First-principles data

Interstitial C in α-quartz SiO2 (P3221) (with the pure elements as reservoirs) was studied in HSE06 hybrid DFT (remark: a lower state may be missing; not checked against measurements), where its formation energy with the Fermi level at midgap equals 4.95 eV, its lowest-formation-energy charge state at midgap equals 0.00 e, its E_f(q = +4, EF = E_VBM) equals -1.85 eV, its E_f(q = +2, EF = E_VBM) equals -0.68 eV, its E_f(q = 0, EF = E_VBM) equals 4.95 eV and its E_f(q = -1, EF = E_VBM) equals 10.55 eV.
The reaction [C6H15O3Si]* + HfCp(NMe2)3 → NMe2* + [C6H15O3Si]Hf(C5H5)(NMe2)2* (HfCp(NMe2)3 = (cyclopentadienyl)tris(dimethylamido)hafnium) at a full inhibitor layer of trimethoxy(propyl)silane (bound by Si(nPr)(OMe)3 → SiC6H15O3* + ½ H2; 1.9 per nm²) on clean Ru(0001) (cell footprint 1.57 nm², gas pressure set to 10 Pa) was studied in transition-state theory on optB88-vdW//r²SCAN+rVV10 (remark: not checked against measurements; an unconfirmed saddle; with estimated vibrations), where its decadic logarithm of the rate coefficient in s⁻¹ for reaction out of the adsorbed state at 250 °C equals -15.6.
Within HISS, threefold-coordinated Si atom bonded to two Si and one O, close to the interface of HfO₂/SiO₂ on Si(001) (0.6 Å into the Si from interface 1, the upper (001) face of Si against SiO2, total charge 0, reaction: Si• + H2O → Si-OH + H) (remark: one path at one site in one model; the released atom ends up bonded, not free; an end point may not be fully relaxed; the path dips below its end; not checked against measurements) is found to have a formation energy of the final state from the neutral dangling bond and gas-phase H₂O of -0.06 eV.
Within rev-vdW-DF2//r²SCAN+rVV10, H2 adsorbed on a full inhibitor layer of hexanethiol (bound by HexSH → C6H13* + S* + ½ H2; 2.6 per nm²) on bare Mo(110) (1.54 nm² cell) (remark: r2SCAN+rVV10 missed its lab check on layers' densities and losses) is found to have an adsorption energy for molecular (undissociated) adsorption, negative if favourable of -0.09 eV.
The reaction Ru(PhEt)(Et-chd) → Ru(PhEt)* + Et-chd (Ru(PhEt)(Et-chd) = (1-ethyl-1,4-cyclohexadiene)(ethylbenzene)ruthenium) on a-HfO₂ slab with 6.7 surface OH per nm² (cell footprint 1.19 nm², gas pressure set to 10 Pa) was studied in transition-state theory on HSE06-D3(BJ)//r²SCAN+rVV10 (remark: r2SCAN+rVV10 missed its lab check on sticking probabilities; a higher saddle may lie on the way; a lower path may exist; a structure isn't fully relaxed; crowded by its periodic images; one patch of a glass that a learned potential made; the saddle may be that of another motion; with estimated vibrations), where its decadic logarithm of the rate coefficient in s⁻¹ for reaction out of the adsorbed state at 250 °C equals -12.2.
Within r²SCAN-D4//ωB97X-D3(BJ), the gas-phase dissociation MoCpCl(CO) → MoCl(CO) + Cp (remark: not checked against measurements) is found to have a BDE at 0 K of 3.68 eV.
Os on W's site in free-standing monolayer 2H-WS2 was studied in dielectric-dependent range-separated hybrid r²SCAN, where its q at EF = E_VBM + Eg/2 equals 0.00 e, its q_max (stable charge states) equals 2 e and its q_min (stable charge states) equals -1 e.
Hf₀.₅Zr₀.₅O₂ (polar orthorhombic Pca2₁) doped with Lu on 6.25% of the cation sublattice and charge-balanced by vacancies on 1.56% of O sites ((111) thin film under +2% biaxial strain, one quasirandom Hf₁₅Zr₁₅Lu₂O₆₃ supercell) was studied in r²SCAN+rVV10 (remark: not checked against measurements), where its εr^S (static, mean) equals 25.7, its static dielectric constant normal to the film at fixed strain equals 24.1, its average high-frequency dielectric constant ε∞ equals 4.81, its εa at fixed strain (static, long axis) equals 21.0, its clamped static relative permittivity along b equals 26.9 and its εc at fixed strain (static, polar axis) equals 29.1.
Within LAK ΔSCF on r²SCAN geometries, an O atom (neighbours In at 2.10 Å (which has 5 O), In at 2.12 Å (5 O), In at 2.13 Å (5 O); 2.85 Å from the defect) at an O vacancy (charge +2; the missing O was bonded to 1 In, 1 Ga and 1 Zn; nearest metals Zn at 2.3 Å, In at 2.6 Å, Ga at 2.7 Å, Zn at 3.2 Å and In at 3.4 Å) in amorphous InGaZnO₄ (a-InGaZnO₄) (remark: not checked against measurements; a learned potential made the glass; without the cell's charged background, about 0.2 eV higher per unit of positive charge) is found to have a core-electron binding energy shift ΔCEBE of O 1s from the O mean in the defect-free film of 0.14 eV.
tantalum in place of an tungsten atom in amorphous W₂N (mean across local environments, one per site) was studied in r2SCAN meta-GGA (remark: not checked against measurements; a learned potential made the glass; sites were chosen for an easy hop of the host's atom), where its E_bind to an adjacent W vacancy (> 0 for attraction) equals 0.08 eV and its difference in vacancy-mediated diffusion activation energy from W self-diffusion, taken as barrier difference less vacancy binding energy equals -0.68 eV.
Within CCSD(T)//ωB97X-D3(BJ), the gas-phase dissociative ionization e⁻ + SnClI2 → SnClI⁺ + I + 2 e⁻ (remark: not checked against measurements) is found to have a thermodynamic energy threshold E_thr at 0 K of 10.07 eV.
Within ωB97M(2)//PBE0-D3(BJ), the gas-phase reaction ZrCp2Cl2 + HF → ZrCpFCl2 + CpH (remark: not checked against measurements; the barrier from the reactants' complex may be much higher) is found to have a ΔH^‡ at 298 K for one step, referenced to isolated reactants of 97.6 kJ/mol.
gaseous IrCp(CO)(py)⁺ (doublet, cation of: carbonyl(cyclopentadienyl)(pyridine)iridium) was studied in ωB97X-D3(BJ), where its zero-point vibrational energy (ZPVE) equals 5.070 eV.
Ge on Zr's site next to interstitial F in monoclinic ZrO2 (P21/c) (in its lowest form at each charge) was studied in DD-r²SCAN (remark: not checked against measurements), where its lowest diagonal component of the elastic dipole tensor in its principal axes, for charge state -3 and a Fermi level at the valence band edge (positive if it swells the crystal) equals 11.7 eV, its intermediate principal value of the elastic dipole tensor (positive = expansive) for charge state -3, Fermi level at the VBM equals 18.1 eV and its largest principal elastic dipole component, q = -3, Fermi level referenced to and set at the VBM (positive sign for lattice dilation) equals 28.1 eV.
Within B3LYP-D4/C-PCM, the reaction Si(OH)₃-SiH₃ + OH⁻ (Si-Si cleavage, aqueous, Si cluster model) (extra explicit waters: 6, etchant: 1 M, mechanism: associative) (remark: this method missed its lab check) is found to have a Gibbs free energy increase at 25 °C between the two points that define the ωB97M-V barrier of 69.4 kJ/mol.
An O atom (neighbours In at 2.17 Å (which has 5 O), In at 2.22 Å (5 O), In at 2.28 Å (4 O), In at 2.32 Å (6 O); 3.64 Å from the defect) at an O vacancy (charge 0; the missing O was bonded to 3 In; nearest metals In at 1.5 Å, In at 1.8 Å, In at 3.0 Å, In at 3.6 Å and In at 3.7 Å) in amorphous In2O3 was studied in r²SCAN with half a core hole (remark: such values missed their lab check; a learned potential made the glass), where its O K-edge XAS onset shift vs. the same atom in the defect-free structure equals -0.49 eV and its O K-edge XAS centroid shift vs. the same atom in the defect-free structure equals -0.27 eV.